DFT results

According to HSE06 on r2SCAN geometries, an O atom (bonded to 4 Zn; 3.64 Å from the defect) at interstitial H (charge -1; as H on metal; nearest metals Zn at 1.8 Å, In at 1.8 Å, In at 2.6 Å, In at 3.2 Å and Ga at 3.3 Å) in InGaZnO4 with an amorphous structure (remark: such values missed their lab check; a learned potential made the glass; usually not the lowest form at this charge; includes a lasting rearrangement of the glass) has a C_Q (e²qQ/h) of ¹⁷O of 3.16 MHz.
According to DFT (r2SCAN), a Zn atom (bonded to 4 O; 3.72 Å from the defect) at an O vacancy (charge +2; the missing O was bonded to 4 In; nearest metals In at 1.7 Å, In at 2.1 Å, In at 2.3 Å, In at 2.5 Å and Zn at 3.2 Å) in amorphous In-Ga-Zn-O (In:Ga:Zn = 5:1:6) (remark: not checked against measurements; a learned potential made the glass; includes a lasting rearrangement of the glass; without the cell's charged background, about 0.2 eV higher per unit of positive charge; with the core hole its sign may differ) has an initial-state zinc 1s core-electron binding energy minus its mean value in the film without defects of -0.14 eV and a Zn 1s binding energy shift in the initial-state approximation, relative to the same atom without the defect of -0.06 eV.
At the DD-PBE0 on HSE06 geometries level, the C_i–As_Si complex in 4H-SiC (4H polytype, charge 0, spin 1/2, on the hexagonal site of Si, about Cs symmetry, nucleus: As with 4 C at 1.77 to 1.93 Å, part of the defect, 1.77 Å from the atom with the most spin) (remark: the isotropic part lacks core polarization) shows an A_iso(⁷⁵As) of -56.4 MHz and a ⁷⁵As anisotropic hyperfine constant b (A∥ = a + 2b) of -4.69 MHz.
At the r2SCAN+rVV10 level, trisilylamine adsorbed on bare monoclinic HfO2(-111) (coverage 0.76 × 10¹⁴ cm⁻², molecular state) (remark: at best metastable, as a reacted form is lower in r2SCAN+rVV10) shows an adsorbate net charge from Bader analysis of 0.18 e and a vacuum level shift upon adsorption of -0.03 eV.
According to r2SCAN on r2SCAN+rVV10 geometries, intact adsorbed W(CO)6 on clean Ir(111) surface (θ = 0.98 nm⁻²) (remark: at best metastable, as a reacted form is lower) has a work function (WF) of the surface with the adsorbed species of 5.35 eV.
At the PBEsol on r2SCAN geometries level, Li_Ti in Al3 Ti1 [I4/mmm] (remark: not checked against measurements) shows a heat of solution of lithium (references: bulk Li and bulk Ti) of 1.55 eV.
According to HSE06 on r2SCAN geometries, an In atom (bonded to 6 O; to 5 O without the defect; 3.98 Å from the defect) at an O vacancy holding two H (charge 0; as two H on metals; the missing O was bonded to 4 In; nearest metals In at 2.2 Å, In at 2.2 Å, In at 2.2 Å, In at 2.3 Å and In at 3.7 Å) in amorphous In-Ga-Zn-O (In:Ga:Zn = 4:1:1) (remark: such values missed their lab check, which had only other elements; a learned potential made the glass; includes a lasting rearrangement of the glass) has a ¹¹⁵In NMR quadrupolar coupling parameter C_Q of -190 MHz.
According to r2SCAN+rVV10, Zn+Zr co-substituted AlN in the zinc blende structure (cation site fractions: Zn 4.17%, Zr 4.17%) (zero stress, one Al44Zn2Zr2N48 special quasirandom structure (SQS)) (remark: not checked against measurements) has an a lattice parameter of 4.401 Å.
According to r2SCAN+rVV10, the reaction O-H* + Si(nBu)(OH)3 → O-Si(nBu)(OH)2* + H2O (Si(nBu)(OH)3 = butyltrihydroxysilane) on amorphous SiO2 with 4.1 OH/nm² (surface cell area 1.45 nm²) (remark: one patch of a glass that a learned potential made; the slab has a lower form) has a partial charge of the reacting H atom at the transition state from Bader analysis of 0.66 e and a partial charge of the reacting Si atom at the transition state from Bader analysis of 3.20 e.
At the harmonic transition-state theory on r2SCAN+rVV10//rev-vdW-DF2 level, the elementary step *Ru(tmm)(CO)2 → *Ru(CO)2 + *tmm over Ru(10-15) (tmm: trimethylenemethane) (remark: the same calculation in rev-vdW-DF2 missed its lab check on barriers; the saddle is mainly another motion than the bond's breaking) shows a log10 of the forward rate constant in s⁻¹ at 200 °C of 9.9, a log10 of the forward rate constant in s⁻¹ at 300 °C of 10.4, a log10 of the forward rate constant in s⁻¹ at 400 °C of 10.8 and a log10 of the reverse reaction rate per site in s⁻¹ at unit coverages and 300 °C of 9.4.
At the hybrid DFT (HSE06) level, a threefold-coordinated Si atom (two Si neighbors, one Ge neighbor, one dangling bond) near the interface of nitrided SiO2 on Si0.75Ge0.25(110) strained to the in-plane lattice constant of Si (depth in Si0.75Ge0.25 = 1.0 Å, relative to interface 2) (remark: one site in one model) shows a total spin magnetic moment (q = -1) of 0.00 μ_B, a d(Si–Si), shortest bond of the Si atom, q = -1 of 2.347 Å and an IAO partial charge on Si (charge state -1) of -0.29 e.
At the DFT (r2SCAN) level, an O atom (bonded to 1 In, 1 Ga and 1 Zn; 3.67 Å from the defect) at an O vacancy (charge 0; the missing O was bonded to 1 In, 1 Ga and 1 Zn; nearest metals Ga at 1.4 Å, Zn at 1.6 Å, In at 2.4 Å, Ga at 3.1 Å and In at 3.4 Å) in amorphous In-Ga-Zn-O (In:Ga:Zn = 1:3:2) (remark: not checked against measurements; a learned potential made the glass; with the core hole its sign may differ) shows an initial-state oxygen 1s core-electron binding energy minus its mean value in the film without defects of -0.26 eV and an O 1s binding energy shift in the initial-state approximation, relative to the same atom without the defect of -0.07 eV.